We ran DFT (PBEsol) on Ag on the Cu site (site 1 of 4) in LiCu3In2 [No. 164] (x_Ag = 5.56%) and found that its density of states within about 0.4 eV of the Fermi energy is 0.388 states/eV per atom. When In6P4SbAs [No. 5] is calculated with GFN1-xTB (tight binding), the Hill shear modulus is 17.47 GPa, the Young's modulus (Voigt–Reuss–Hill average) is 47.66 GPa and the maximum zone-centre phonon frequency ω_max of the modelled cell is 338.5 cm-1.